Simulation summary

sapphire (Al2O3), complex formed by Ga incorporated on the Al sublattice and N incorporated on the O sublattice, charge +2, spin 1/2, about C1 symmetry, nucleus: O with 3 Al at 1.87 to 2.06 Å and 1 Ga at 2.01 Å, 2.54 Å from the atom with the most spin
functional: r2SCAN on HSE06 geometries
remark: in a test radical the isotropic part was over 25% off the all-electron value
¹⁷O Fermi contact term: -10.0 MHz
anisotropic part b of the ¹⁷O hyperfine interaction (A∥ = a_iso + 2b): -9.17 MHz